compound, symmetry, system, experimental value, theory, remark, result
VCo5, Cmmm, -, -, MACE-MPA-0 (machine-learned potential), -, softest optical mode frequency at q = 0 (negative if unstable) 160.3 cm-1
HfSn3S7Se, R3m, -, -, PET-OMat-S (machine-learned potential), -, atomic volume 24.7 Å3/atom
ordered Nb0.5Ta0.5W0.5Mo0.5, Pmmm, -, -, PBEsol, -, formation enthalpy -0.12 eV/atom
TiIrRhIn, I-4m2, -, -, PET-OMAD-S (machine-learned potential), -, compression modulus 204 GPa
Mg2PdO4, Cmmm, -, -, LDA, -, hole effective mass (harmonic mean over directions) 1.802 m₀; isotropic shear modulus μ (Hill approximation) 78.05 GPa; isotropic Young's modulus in the Voigt–Reuss–Hill (VRH) scheme 194.1 GPa; isotropic Poisson ratio (VRH) 0.243; isotropic aggregate VP 6.805 km/s
BaSi, Cmcm, -, -, MS-B86bl, doubtful, average electron speed at the Fermi level 2.939 10⁵ m/s
SnSi4C, Imm2, at 8 GPa, -, LDA, without LO-TO splitting, ω_max(Γ) 611 cm-1
δ-Sb2Te, -, +0.75% (10-10) biaxial strain, -, r²SCAN+D3(BJ), -, electronic density of states near the Fermi level (within about 0.2 eV) 0.067 states/eV per atom; energy difference ΔE with respect to the unstrained lattice 0.544 meV atom⁻¹; avg. in-plane stress (+ = tension) 0.382 GPa
BaPtWO6, P312, -, -, r2SCAN, -, softest optical mode frequency at q = 0 (negative if unstable) 81.58 cm-1; average high-frequency dielectric constant 4.716; long-wavelength refractive index n∞ averaged over polarisation directions 2.172; birefringence Δn (ne − no) -0.512
CaMg2Al2N4, Cm, -, -, PET-MAD-S 1.6 (machine-learned potential), -, compression modulus 132 GPa
Na2GeBr2Cl2, Cmmm, -, -, LDA, -, formation enthalpy -1.48 eV/atom
CSi3, Pmmn, -, -, MS-B86bl, -, formation enthalpy 0.15 eV/atom
BaGeO3, R-3, -, "BaGeO3 (hexagonal): refractive index 1.726 (at 589 nm, greatest principal value)", r²SCAN+D3(BJ), -, average high-frequency dielectric constant 3.851; long-wavelength refractive index n∞ averaged over polarisation directions 1.962; birefringence Δn (ne − no) -0.051
IrRhCu2, P4mm, -, -, HSE06, -, softest optical mode frequency at q = 0 (negative if unstable) 115.8 cm-1
ordered Sc0.25In0.5Ga0.25N, C2/m, "(010) plane strained biaxially by +3%, remaining dimensions unchanged", -, PBEsol, doubtful, average high-frequency dielectric constant 10.85; long-wavelength refractive index n∞ averaged over polarisation directions 3.293
BaAuZnIn, R3m, -, -, optB88-vdW, -, softest optical mode frequency at q = 0 (negative if unstable) 54.73 cm-1